BC8 silicon, point defect Ir_Si, sublattice concentration 1/64; r2SCAN; lattice constant a 6.634 Å; doped-site bond distance d_avg, averaged over the 4 nearest neighbours 2.341 Å; relative variation of the volume per atom -0.619 %
Hf3Si2 (P4/mbm), Sn substituting for Si, 1 in 12; r2SCAN; lattice constant a 7.055 Å; c 3.672 Å; doped-site bond distance d_avg, averaged over the 9 nearest neighbours 2.837 Å; relative variation of the volume per atom 1.878 %
CaPd2Sb (Pnma), point defect Ta_Ca, sublattice concentration 1/8; r2SCAN; lattice constant a 7.794 Å; unit-cell edge length b 7.130 Å; c 5.985 Å; doped-site bond distance d_avg, averaged over the 11 nearest neighbours 3.004 Å; relative variation of the volume per atom -1.313 %
LaPtSi2 (Cmcm); r2SCAN; lattice constant a 4.361 Å; unit-cell edge length b 16.91 Å; c 4.270 Å; mass density 8.231 g/cc; average nearest-neighbor distance ⟨dNN⟩ 2.638 Å; Si–neighbour distance averaged over the 3 closest atoms 2.453 Å
Ga5AlAs4Sb2 (Pmm2), point defect Ge_Ga (site 2 of 5), sublattice concentration 1/10; r2SCAN; lattice constant a 4.166 Å; unit-cell edge length b 4.137 Å; c 17.46 Å; doped-site bond distance d_avg, averaged over the 4 nearest neighbours 2.592 Å; relative variation of the volume per atom 1.230 %
SrCaTe4 (P4/nbm), Lu substituting for Sr, 25% Lu; r2SCAN; lattice constant a 6.944 Å; c 8.127 Å; doped-site bond distance d_avg, averaged over the 8 nearest neighbours 3.181 Å; relative variation of the volume per atom -2.314 %
Co3Ag2Cu2 (R3m), point defect Ni_Cu (site 2 of 2), Ni doping level: 25%; r2SCAN; lattice constant a 2.632 Å; c 45.31 Å; doped-site bond distance d_avg, averaged over the 12 nearest neighbours 2.612 Å; relative variation of the volume per atom -0.627 %
HgGa4Sb4Te (Cm); r2SCAN; lattice constant a 7.571 Å; unit-cell edge length b 4.395 Å; c 18.22 Å; mass density 6.051 g/cc; average nearest-neighbor distance ⟨dNN⟩ 2.659 Å; Ga–neighbour distance averaged over the 4 closest atoms 2.666 Å
Co7PdNi2 (P3m1); r2SCAN; lattice constant a 2.519 Å; c 20.35 Å
Si3CGe2 (P3m1), point defect As_Ge (site 1 of 2), sublattice concentration 1/8; r2SCAN; lattice constant a 3.675 Å; c 8.984 Å; doped-site bond distance d_avg, averaged over the 4 nearest neighbours 2.361 Å; relative variation of the volume per atom 0.316 %
Sr6Zn5Al (P2/m), point defect Sn_Al, sublattice concentration 1/4; r2SCAN; lattice constant a 5.489 Å; unit-cell edge length b 7.883 Å; c 8.690 Å; doped-site bond distance d_avg, averaged over the 14 nearest neighbours 3.627 Å; relative variation of the volume per atom 0.374 %
La3RhAg2In3 (P-62m); r2SCAN; lattice constant a 7.627 Å; c 4.487 Å; mass density 7.933 g/cc; average nearest-neighbor distance ⟨dNN⟩ 2.955 Å; shortest interatomic distance 2.872 Å
CuHgF5 (C2/m), point defect Cd_Cu, sublattice concentration 1/4; r2SCAN; lattice constant a 7.788 Å; unit-cell edge length b 8.142 Å; c 3.889 Å; doped-site bond distance d_avg, averaged over the 6 nearest neighbours 2.154 Å; relative variation of the volume per atom 5.244 %
Ga4GeSb2Te (I-42m); r2SCAN; lattice constant a 6.059 Å; c 12.08 Å
HfTi2CrC4 (P-1), point defect O_C (next to 2 Cr, 1 Hf and 3 Ti), sublattice concentration 1/16; PBEsol; lattice constant a 3.065 Å; unit-cell edge length b 5.274 Å; c 5.324 Å; doped-site bond distance d_avg, averaged over the 6 nearest neighbours 2.266 Å; relative variation of the volume per atom 0.591 %
Ta3W4Mo (P4/mmm), point defect Nb_Ta (site 2 of 2), sublattice concentration 1/12; r2SCAN; lattice constant a 3.206 Å; c 12.85 Å; doped-site bond distance d_avg, averaged over the 8 nearest neighbours 2.788 Å; relative variation of the volume per atom 0.019 %